First-principles data

## Ba2 F5 (space group Ibam)
optB88-vdW results
average DOS within approximately ±0.4 eV of the Fermi level: 1.055 states/eV per atom

## C1 F2 Y2 (space group P-3m1)
RPA@r²SCAN results
ΔHf: -2.66 eV/atom

## SrMg5Pd2 (space group Immm)
HSE06 results
volume: 23.2 A^3/atom

## Ba2IrZnN (space group P4/mmm), +2% uniaxial strain along [110]
rev-vdW-DF2 results
average DOS within approximately ±0.2 eV of the Fermi level: 0.494 states/eV per atom
strain energy per atom: 0.909 meV per atom
uniaxial stress (+ tensile, − compressive): 0.616 GPa